Simulation summary

## sodium holmium bismuth oxide (Na3Ho2BiO6) (C2/m, No. 12)
DFT-r2SCAN results
electron density of states mass: 5.2 m_e
effective density of conduction states at 300 K: 3e+20 per cm³
distance to the next conduction band: 1.10 eV
hole mass: 3.5 m_e
hole density of states mass: 9.2 m_e
effective density of valence states at 300 K: 7e+20 per cm³

## RuSeS (P213, No. 198)
DFT-r2SCAN results
electron density of states mass: 0.36 m_e
effective density of conduction states at 300 K: 5.4e+18 per cm³
distance to the next conduction band: 1.55 eV
hole mass: 1.9 m_e
hole density of states mass: 6.1 m_e
effective density of valence states at 300 K: 3.8e+20 per cm³

## yttrium aluminum carbide (YAl3C3) (P63/mmc, No. 194)
DFT-r2SCAN results
electron density of states mass: 0.86 m_e
effective density of conduction states at 300 K: 2e+19 per cm³
distance to the next conduction band: 0.16 eV
hole mass: 0.37 m_e
hole density of states mass: 0.53 m_e
effective density of valence states at 300 K: 9.6e+18 per cm³

## thallium copper protactinium selenide (TlCuPaSe3) (Cmcm, No. 63)
r2SCAN+rVV10 results
electron density of states mass: 6.8 m_e
effective density of conduction states at 300 K: 4.4e+20 per cm³
distance to the next conduction band of its spin: 0.00 eV
hole mass: 49 m_e
hole density of states mass: 24 m_e
effective density of valence states at 300 K: 3e+21 per cm³

## cesium vanadium oxide (CsV2O5) (P21/c, No. 14)
r2SCAN+U results
electron density of states mass: 10 m_e
effective density of conduction states at 300 K: 8.1e+20 per cm³
distance to the next conduction band of its spin: 0.00 eV
hole mass: 19 m_e
hole density of states mass: 11 m_e
effective density of valence states at 300 K: 9.3e+20 per cm³

## K3AgF7 (Cm)
DFT-r2SCAN results
electron density of states mass: 19 m_e
effective density of conduction states at 300 K: 2.1e+21 per cm³
distance to the conduction bottom of the other spin: 0.10 eV
hole mass: 42 m_e
hole density of states mass: 29 m_e
effective density of valence states at 300 K: 3.9e+21 per cm³

## InAl3Te4 (P63mc)
r2SCAN+rVV10 results
electron density of states mass: 1.4 m_e
effective density of conduction states at 300 K: 4e+19 per cm³
distance to the next conduction band: 0.00 eV
hole mass: 0.40 m_e
hole density of states mass: 0.74 m_e
effective density of valence states at 300 K: 1.6e+19 per cm³

## C6H10O5 (P21, No. 4)
r2SCAN+rVV10 results
electron density of states mass: 11 m_e
effective density of conduction states at 300 K: 8.7e+20 per cm³
distance to the next conduction band: 0.00 eV
hole mass: 7.8 m_e
hole density of states mass: 8.8 m_e
effective density of valence states at 300 K: 6.6e+20 per cm³

## barium calcium germanide (BaCaGe) (P4/nmm, No. 129)
DFT-r2SCAN results
electron density of states mass: 0.25 m_e
effective density of conduction states at 300 K: 3.1e+18 per cm³
distance to the next conduction band: 0.91 eV
hole mass: 0.99 m_e
hole density of states mass: 1.7 m_e
effective density of valence states at 300 K: 5.6e+19 per cm³

## CdNa2TeS (P3m1, No. 156)
r2SCAN+rVV10 results
electron density of states mass: 0.17 m_e
effective density of conduction states at 300 K: 1.7e+18 per cm³
distance to the next conduction band: 1.67 eV
hole mass: 1.2 m_e
hole density of states mass: 2.0 m_e
effective density of valence states at 300 K: 6.9e+19 per cm³

## potassium palladium protactinium telluride (KPdPaTe3) (Cmcm, No. 63)
r2SCAN+rVV10 results
electron density of states mass: 21 m_e
effective density of conduction states at 300 K: 2.5e+21 per cm³
distance to the next conduction band: 0.00 eV
hole mass: 1.4 m_e
hole density of states mass: 3.1 m_e
effective density of valence states at 300 K: 1.3e+20 per cm³

## C7H7N13O7 (P-1, No. 2)
r2SCAN+rVV10 results
electron density of states mass: 13 m_e
effective density of conduction states at 300 K: 1.1e+21 per cm³
distance to the next conduction band: 0.00 eV
hole mass: 3.6 m_e
hole density of states mass: 7.2 m_e
effective density of valence states at 300 K: 4.8e+20 per cm³

## TlOsP2O8 (P-3, No. 147)
DFT-r2SCAN results
electron density of states mass: 8.3 m_e
effective density of conduction states at 300 K: 5.9e+20 per cm³
distance to the next conduction band of its spin: 0.10 eV
hole mass: 5.3 m_e
hole density of states mass: 6.5 m_e
effective density of valence states at 300 K: 4.1e+20 per cm³

## NaMoO8P2 (P212121, No. 19)
r2SCAN+U results
electron density of states mass: 22 m_e
effective density of conduction states at 300 K: 2.6e+21 per cm³
distance to the next conduction band of its spin: 0.00 eV
hole mass: 6.7 m_e
hole density of states mass: 15 m_e
effective density of valence states at 300 K: 1.5e+21 per cm³

## huangite CaAl6S4O28H12
r2SCAN+rVV10 results
electron density of states mass: 0.51 m_e
effective density of conduction states at 300 K: 9.1e+18 per cm³
distance to the next conduction band: 0.55 eV
hole mass: 5.2 m_e
hole density of states mass: 9.8 m_e
effective density of valence states at 300 K: 7.7e+20 per cm³

## Ba2Pt(OH)8 (Pbca)
DFT-r2SCAN results
electron density of states mass: 1.6 m_e
effective density of conduction states at 300 K: 5.1e+19 per cm³
distance to the next conduction band: 0.00 eV
hole mass: 6.5 m_e
hole density of states mass: 5.5 m_e
effective density of valence states at 300 K: 3.2e+20 per cm³